Simulation summary

Crystal; Symmetry; Case; Theory; Remark; Magnetic moment [μ_B/atom]; experimental value
RuMnO₄; Cmmm; -; r2SCAN meta-GGA; doubtful; 0.2; -
BaPbRu₂O₆; Imm2; -; AM05; -; 0.3; -
BiMnTe₃; C2/m; -; rev-vdW-DF2; -; 0.0; -
Eu₃PBi; P6̄m2; -; r2SCAN meta-GGA; -; 4.2; -
Co₂PtCu₄; R3m; -; r2SCAN meta-GGA; -; 0.6; -
KCrF₃; C2/m; (001) in-plane biaxial strain of -2.4%; DFT (PBE); -; 0.8; -
CrNbF6; I4/mmm; +3% biaxial strain in the (001) plane; DFT (PBE); -; 0.4; -
rhombohedral BiFeO₃; -; +1% axial strain in the [0001] direction; DFT (PBEsol); not the ground state; 0.6; BiFeO3 (perovskite): saturation moment per atom = 0.01 μB (in a saturating field, 5 K, weak ferromagnetism of canted antiferromagnet, epitaxial film, SQUID magnetometry)
Fe₂CoAl; P4/mmm; -; r2SCAN meta-GGA; -; 1.6; -
Na3LiMn8O16; Pm; -; r2SCAN meta-GGA; -; 1.0; -
ordered WVSe₀.₅Te₃.₅; P3m1; -; rev-vdW-DF2; -; 0.1; -
CaCu5-type LaNi₅; P6/mmm; (0001) in-plane biaxial strain of +0.5%; r2SCAN meta-GGA; -; 0.3; -
Nd2NiO4; Fmmm; at 5 GPa; HSE06 hybrid DFT; -; 0.0; -
Hf₃Co₃Ge₂Si; P6̄2m; -; DFT-LDA; doubtful; 0.0; -
BaMnPBi; I4/mmm; -; PBE+U; -; 0.0; -
CrVS4; P2/m; -4.5% biaxial strain in the (001) plane, other dimensions held; PBE+D3(BJ); -; 0.0; -